Calculated properties

Compound & Space group & System & Theory & Remark & Result \\
\hline
orthorhombic antimony(III) oxide & Pccn, no. 56 & Li$_{\mathrm{i}}$, growth conditions most conducive to defect formation & r2SCAN with HSE06 band edges & further charges may be stable & defect formation enthalpy with the Fermi energy at midgap 0.80 eV \\
GaVO4 & C2/m & (20-1) surface, ending in O over V and O, from the bulk band edges & r²SCAN & - & electron affinity (EA) 4.28 eV \\